Calculations on orthorhombic Ru3Ni5Si12 (space group C222, no. 21) with GGA-PBEsol (remark: doubtful: the cell and its end members may not have kept one structure) yield an energy of mixing from Ru2Si3 and Ni2Si3 in the P-4c2 structure of 72.33 meV/atom.
Calculations on NiRu7Si12 (space group C222) with GGA-PBEsol (remark: doubtful: the cell and its end members may not have kept one structure) yield an energy of mixing from Ru2Si3 and Ni2Si3 in the P-4c2 structure of 26.41 meV/atom.